Calculated properties

r²SCAN run on 2H-MoS2 [P63/mmc], W–vacancy defect pair (WMo–VS), 2H polytype, at the measured lattice, charge 0 finished: average partial charge from Bader analysis of 2 molybdenum atoms 2.5 Å away from the defect center = 1.09 e, average partial charge from Bader analysis of 3 sulfur atoms 2.5 Å away from the defect center = -0.66 e, average partial charge from Bader analysis of 2 sulfur atoms 3.3 Å away from the defect center = -0.64 e, average partial charge from Bader analysis of 2 sulfur atoms 3.4 Å away from the defect center = -0.63 e, average partial charge from Bader analysis of 2 molybdenum atoms 3.4 Å away from the defect center = 1.23 e, average partial charge from Bader analysis of 4 sulfur atoms 4.0 Å away from the defect center = -0.62 e